When Au3Pd2In (space group P-6m2) (on the lattice of Au3Ag2In) is calculated with GGA-PBEsol, the nearest-neighbor distance averaged over all atoms is 2.859 angstrom and the mean distance between the palladium site and the 12 closest atoms is 2.906 angstrom. When IrAlF6 (space group #148) is calculated with GGA-PBEsol (remark: doubtful: two programs disagree under PBEsol), the Poisson's ratio (Voigt–Reuss–Hill average) is 0.175. We ran r2SCAN+D3(BJ) on GaInV10 (space group #12) and found that its mean atomic volume is 13.7 Å3/atom. We ran PET-OMat-S (machine-learned potential) on Al4P3As (space group #160) (-1.5% biaxial strain in the (0001) plane, other dimensions held) and found that its E_strain is 6.095 meV per atom and its ⟨σ_∥⟩ (tension positive) is -3.116 GPa. We ran GGA-PBEsol on Ta2Nb2Ru (space group I4/mmm) and found that its enthalpy of formation is -0.22 eV per atom. We ran GGA-PBEsol on InMgAgSe3 (space group #8) and found that its Θ_D (elastic) is 185.1 K. We ran MACE-MPA-0 (machine-learned potential) on Hf3PbC (space group Cmcm) and found that its enthalpy of formation is -0.52 eV per atom. When Pd2B (space group #12) is calculated with revTPSS, the average DOS within approximately ±0.2 eV of the Fermi level is 0.359 states/eV per atom. We ran PET-MAD-S 1.6+D3(BJ) (machine-learned potential) on Ga2ZnGeN4 (space group #121) (+3% biaxial strain in the (001) plane) and found that its mean atomic volume is 11.5 Å3/atom. We ran r²SCAN on GaCoHfMg (space group #216) (on the lattice of MgHfRhGa) and found that its average DOS within approximately ±0.2 eV of the Fermi level is 0.440 states/eV per atom, its Fermi velocity averaged over the Fermi surface is 4.658 10⁵ m/s, its spin polarisation in the vicinity of the Fermi level is -15.89 % and its largest atomic spin magnetic moment is 1.656 μ_B. When K3BAs2 (space group C2/c) is calculated with r²SCAN, the crystal density is 2.477 g/cc, the nearest-neighbor distance averaged over all atoms is 2.517 angstrom, the lattice parameter a is 9.587 angstrom, the b lattice parameter is 9.071 angstrom, the c-axis lattice parameter is 9.219 angstrom and the conventional unit cell angle β is 111.6 °. Experimentally, it has a density of 2.468 g/cm³ (monoclinic, calculated from X-ray cell). When In3B2NAs4 (space group #160) is calculated with MACE-MPA-0 (machine-learned potential), the G_VRH is 21.11 GPa, the E_VRH is 56.97 GPa, the elastic stiffness coefficient c11 is 86.12 GPa, the elastic stiffness coefficient c12 is 36.05 GPa, the elastic stiffness coefficient c13 is 57.12 GPa and the elastic stiffness coefficient c33 is 112.8 GPa. When VLiMgO4 (space group #63) is calculated with PET-OMAD-S+D3(BJ) (machine-learned potential) (remark: without LO-TO splitting), the highest-frequency Γ mode without LO–TO splitting is 909 1/cm. We ran PET-OMat-S (machine-learned potential) on YAuAg (space group Cmcm) and found that its bulk modulus is 82 GPa. When Cd4SeTe3 (space group Pmm2) is calculated with PET-MAD-S 1.6+D3(BJ) (machine-learned potential), the orientation-averaged phonon thermal conductivity at 300 K is 3.769 W/m·K and the isotropic average of the lattice thermal conductivity tensor at 300 K in the absence of isotopic disorder is 3.809 W/m·K. We ran GGA-PBEsol on Re3Si (space group Pm-3n) and found that its average DOS within approximately ±0.2 eV of the Fermi level is 0.927 states/eV per atom.